First-principles data

Compound & Space group & System & Functional & Remark & Result & observed \\
\hline
MgZrCu4 & No. 216 & - & r2SCAN meta-GGA & - & density of states within about 0.2 eV of the Fermi level 0.405 states/eV per atom; Drude plasma energy (mean over directions) 2.948 eV; resistivity times mean free path, ρλ (mean over directions) 23.21 10⁻¹⁶ Ω m² & - \\
AlB2 & No. 191 & ε_[0001] = -1%, uniaxial & HISS & - & density of states within about 0.2 eV of the Fermi level 0.099 states/eV per atom; energy relative to the unstrained cell 1.361 meV/atom; uniaxial stress, positive in tension -4.545 GPa & - \\
ordered W0.25Mo0.75Se2 & No. 187 & ε_[11-20] = +0.75%, uniaxial & HSE06+D3(BJ) & - & volume 18.9 Å³ per atom & - \\
Sr2RuAgSi2 & No. 115 & - & r²SCAN+rVV10 & doubtful: it includes the strain energy of another functional's geometry & formation energy -0.32 eV per atom & - \\
SiMoO5 & No. 15 & - & SevenNet-0 (machine-learned potential) & - & bulk modulus 64 GPa & - \\
Sr2Ta2O7 & No. 63 & - & RS-DDH & - & calculated smallest direct gap 5.170 eV & band gap = 4.6 eV (powder) \\
Hf3Pd2Zn & P4mm & - & PBEsol+SOC & - & density of states within about 0.2 eV of the Fermi level 0.812 states/eV per atom & - \\
Fe6Ga2C & No. 123 & - & MACE-MPA-0 (machine-learned potential) & without LO-TO splitting & highest zone-center phonon 579 cm⁻¹ & - \\